Calculated properties

Q: What does DFT-PBE give for a sheet of GeCrTe3 (+3.6% biaxial strain in its plane)?
A: The mean distance to the closest neighbouring atom is 2.648 Å, the thickness excluding van der Waals radii is 3.323 Å, the shortest Ge nearest-neighbour distance is 2.415 Å and the d_max from Ge to its first coordination shell is 2.671 Å.